Q: What does PBEsol give for a neutral Si-on-C antisite defect in SiC [P63/mmc] (36-atom simulation cell, Si-rich chemical potentials)?
A: The formation enthalpy is 5.43 eV.

Q: What does PBEsol+D3 give for a neutral vacancy on the As sublattice (next to 1 Al) in AlBa3As3 [Cmce] (28-atom simulation cell, with respect to the elemental phases) (remark: doubtful: it includes the strain energy of another functional's geometry)?
A: The formation enthalpy is 3.52 eV.

Task: estimate the PBEsol result for a neutral Mg interstitial in h-MgO [P63/mmc] (32-atom cell, Mg-rich) (remark: doubtful: it includes the strain energy of another functional's geometry).
Answer: formation enthalpy 5.36 eV

Q: What does r2SCAN give for a neutral vacancy on the O sublattice (4-fold site) in NbHf3O8 [I-42m] (24-atom simulation cell, with respect to the elemental phases) (remark: doubtful: it includes the strain energy of another functional's geometry)?
A: The formation enthalpy is 5.66 eV.

Task: estimate the PET-OMat-S+D3(BJ) (machine-learned potential) result for a neutral vacancy on the C sublattice in Ga2CS [Cm] ((10-10) biaxial strain ε = +3.6% (indexed on the ordered crystal's axes), 32 atoms per cell, elemental reference states).
Answer: formation enthalpy 0.39 eV

Task: estimate the AM05 result for a neutral Ge vacancy in Li4GeO4 [Cmcm] (36-atom cell, from the pure elements) (remark: doubtful: it includes the strain energy of another functional's geometry).
Answer: formation enthalpy 12.02 eV

Q: What does PET-OMat-S (machine-learned potential) give for a neutral Mg-on-Si antisite defect in Mg2GeSiO6 [R3] (40-atom simulation cell, with respect to the elemental phases)?
A: The formation enthalpy is 5.27 eV.

Task: estimate the rev-vdW-DF2 result for a neutral S-on-Se antisite defect (site 3 of 3) in MoWSSe3 [P3m1] (24-atom simulation cell, with respect to the elemental phases).
Answer: formation enthalpy -0.52 eV

Q: What does PBEsol give for a neutral native S interstitial in LuNaS2 [R-3m] (28-atom simulation cell, with respect to the elemental phases) (remark: doubtful: it includes the strain energy of another functional's geometry)?
A: The formation enthalpy is 1.31 eV.

Q: What does RPBE give for a neutral vacancy on the Sb sublattice in InGaSbBi [R3m] (28-atom simulation cell, with respect to the elemental phases)?
A: The formation enthalpy is 1.55 eV.

Q: What does PET-OMat-S (machine-learned potential) give for a neutral vacancy on the Co sublattice (next to 6 Co, 1 Ge and 6 Si) in ordered CoGe0.25Si0.75 [R3] (32-atom simulation cell, with respect to the elemental phases)?
A: The formation enthalpy is 1.38 eV.

Task: estimate the r2SCAN+rVV10 result for a neutral Mg vacancy (site 2 of 2) in Mg3H4O5 [P-3m1] (48-atom cell, from the pure elements) (remark: doubtful: it includes the strain energy of another functional's geometry).
Answer: formation enthalpy 10.47 eV

Task: estimate the PET-OMAD-S (machine-learned potential) result for a neutral vacancy on the Nb sublattice in NbTaC [P3m1] (27-atom simulation cell, with respect to the elemental phases).
Answer: formation enthalpy 4.45 eV

Q: What does SevenNet-l3i5+D3(BJ) (machine-learned potential) give for a neutral O vacancy (site 2 of 2) in SnSiO4 [C2221] (24-atom cell, from the pure elements)?
A: The formation enthalpy is 3.78 eV.

Q: What does r2SCAN give for a neutral Ti-on-Zr antisite in ZrTi3N4 [Pm-3m] (32-atom cell, from the pure elements)?
A: The formation enthalpy is -0.45 eV.

Q: What does PBE give for a neutral Hf interstitial in ε-HfH2 [I4/mmm] (24-atom cell, H-rich) (remark: doubtful: it includes the strain energy of another functional's geometry)?
A: The formation enthalpy is 10.66 eV.

Task: estimate the PET-OMat-S (machine-learned potential) result for neutral Li at an interstitial site in Ta2Si3C5 [R3m] (40-atom simulation cell, with respect to the elemental phases).
Answer: formation enthalpy 0.05 eV

Q: What does revTPSS give for a neutral native N interstitial in GaInScN3 [P3m1] (24-atom simulation cell, with respect to the elemental phases) (remark: doubtful: it includes the strain energy of another functional's geometry)?
A: The formation enthalpy is 3.74 eV.

Q: What does PET-OMAD-S (machine-learned potential) give for a neutral B-on-P antisite (3-fold site) in InBP2 [R3m] (28-atom cell, from the pure elements)?
A: The formation enthalpy is 2.07 eV.

Task: estimate the r2SCAN result for neutral N at an interstitial site in InZr2C MAX phase (32-atom simulation cell, with respect to the elemental phases) (remark: doubtful: it includes the strain energy of another functional's geometry).
Answer: formation enthalpy -0.27 eV

Q: What does PET-MAD-S 1.6 (machine-learned potential) give for a neutral N vacancy in InAlNSb [R3m] (28-atom cell, from the pure elements)?
A: The formation enthalpy is 0.70 eV.

Task: estimate the MACE-MPA-0 (machine-learned potential) result for neutral Cu at an interstitial site in CdO [Imm2] (in-plane strain: -1% biaxial, plane: (110), cell size: 32 atoms, μ_O at the O-rich limit).
Answer: formation enthalpy 1.09 eV

Q: What does r2SCAN give for a neutral vacancy on the O sublattice (site 2 of 3) in B-Ta2O5 (28-atom simulation cell, Ta-rich chemical potentials)?
A: The formation enthalpy is 2.35 eV.

Q: What does LDA give for a neutral vacancy on the Si sublattice (site 1 of 3) in Si5C [I-4m2] (30-atom simulation cell, Si-rich chemical potentials) (remark: doubtful: it includes the strain energy of another functional's geometry)?
A: The formation enthalpy is 1.10 eV.

Q: What does PET-OMat-S (machine-learned potential) give for a neutral Sb-on-As antisite in Al2AsSb [P-4m2] (32-atom cell, from the pure elements)?
A: The formation enthalpy is 0.65 eV.

Q: What does MACE-MPA-0 (machine-learned potential) give for a neutral S-on-Te antisite in In4TeSe2S [P3m1] (32-atom cell, from the pure elements) (remark: doubtful: it includes the strain energy of another functional's geometry)?
A: The formation enthalpy is -0.71 eV.

Q: What does MACE-MPA-0+D3(BJ) (machine-learned potential) give for a neutral Mg vacancy in MgCdF4 [P4/mmm] (24-atom cell, from the pure elements)?
A: The formation enthalpy is 10.99 eV.

Task: estimate the PBEsol result for neutral O at an interstitial site in SnSi2Ge3 [P3m1] (24-atom simulation cell, with respect to the elemental phases).
Answer: formation enthalpy -2.31 eV

Q: What does vdW-DF-cx give for a neutral vacancy on the Mo sublattice in Mo3KSe3 [P63/m] (28-atom simulation cell, with respect to the elemental phases) (remark: doubtful: it includes the strain energy of another functional's geometry)?
A: The formation enthalpy is 2.32 eV.

Task: estimate the PBEsol result for a neutral vacancy on the Gd sublattice in Fe4ScGd [F-43m] (24-atom simulation cell, with respect to the elemental phases) (remark: not the ground state).
Answer: formation enthalpy 2.82 eV

Task: estimate the PBEsol result for a neutral Al-on-P antisite (next to 1 Al and 3 Ga) in GaAlP2 [R3m] (28-atom cell, from the pure elements) (remark: doubtful: it includes the strain energy of another functional's geometry).
Answer: formation enthalpy 3.49 eV

Task: estimate the PBE+D3(BJ) result for a neutral Ti-on-Sn antisite defect in Sn2TiSe6 [R-3] (36-atom simulation cell, with respect to the elemental phases).
Answer: formation enthalpy -2.34 eV